With r²SCAN+rVV10, we obtain for hexagonal Li₃P(0001) on top of cubic CeO₂(111) a work of interfacial separation of 0.918 J/m², a closest atomic contact across the interface of 1.88 Å and an interfacial dipole energy of -1.21 eV. With r²SCAN+rVV10, we obtain for trigonal SrMg₂N₂(10-11) on top of hexagonal CdSe(11-20) a work of interfacial separation of 0.581 J/m², a closest atomic contact across the interface of 2.31 Å and an interfacial dipole energy of -1.87 eV. Calculations on cubic Ca(111) on top of cubic LaH₂(111) with r²SCAN+rVV10 yield a work of interfacial separation of 1.20 J/m², a closest atomic contact across the interface of 2.32 Å and a Φ(film) − Φ(substrate) of 0.471 eV. Calculations on tetragonal PbTiO₃(100) on top of cubic BaSnO₃(110) with r²SCAN+rVV10 yield a work of interfacial separation of 2.03 J/m², a closest atomic contact across the interface of 1.84 Å and an interfacial dipole energy of -0.580 eV.